Calculated properties

We ran DFT-HSE06 on monoclinic ordered Cd0.4Hg0.4Zn0.2Se0.8S0.2 [Cm, #8] and found that its average distance between S and its 4 nearest neighbours is 2.501 angstrom and its average distance between Se and its 4 nearest neighbours is 2.635 angstrom. When monoclinic ordered Cr2Mo0.5W0.5S2Se4 [Cm, #8] is calculated with PET-OMat-S (machine-learned potential) (remark: doubtful: it includes the strain energy of another functional's geometry), the alloy formation enthalpy from the P3m1 parent compounds Cr2MoS2Se4 and Cr2WS2Se4 is 2.551 meV per atom. We ran PET-MAD-S 1.6 (machine-learned potential) on the (10-10) surface of Rh2Pd7 [P-31m] (16.3 Å film) and found that its surface energy per unit area is 2.06 J/m^2. We ran DFT (LDA) on the Sb_Te defect (next to 2 Ti and 1 Zr) in monoclinic ordered Zr0.5Ti0.5Se1.5Te0.5 [Pm, #6] (on 1 of 4 sublattice sites) (remark: doubtful: it includes the strain energy of another functional's geometry) and found that its ΔE_sub is 1.04 eV. When Mo3ReS6Te2 [Pmm2] is calculated with PBEsol+DMFT, the largest screened d-shell local moment in the paramagnetic phase is 0.081 μ_B and the largest instantaneous d-electron local moment is 1.751 μ_B. We ran DFT-r2SCAN on a (10-10)-oriented trigonal BaRuV2O8 surface [P-3m1, #164] (4.8 Å thin film) and found that its ionization potential (IP) is 5.11 eV. We ran DFT-r2SCAN on the (010) surface of Mg6S5Se [C2/m] (5.5 Å film) and found that its surface energy per unit area is 1.22 J/m^2. When the neutral O_i defect in rhombohedral In6GaPAs6 [R3m, #160] (relative to the pure elements, supercell of 42 atoms) is calculated with DFT-HSE06 (remark: doubtful: it includes the strain energy of another functional's geometry), the formation energy E_f is -0.67 eV. We ran DFT-PBEsol on the In_Ga defect in trigonal Mg3Ru3Ga2B [P31m, #157] (on 1 of 6 sublattice sites) and found that its ΔE_sub is 1.01 eV. We ran r²SCAN+rVV10 on tetragonal TaNi7As2 [I4/mmm, #139] and found that its density of states within about 0.4 eV of the Fermi energy is 0.651 states/eV per atom. We ran DFT-r2SCAN on the neutral V_Al defect (site 2 of 2) in monoclinic InGaAlAs3 [C2, #5] (relative to the pure elements, supercell of 36 atoms) and found that its formation energy E_f is 4.10 eV. We ran AM05 on the Ge_B defect (6-fold site) in α-rhombohedral B (on 1 of 48 sublattice sites) (remark: doubtful: it includes the strain energy of another functional's geometry) and found that its ΔE_sub is 4.40 eV.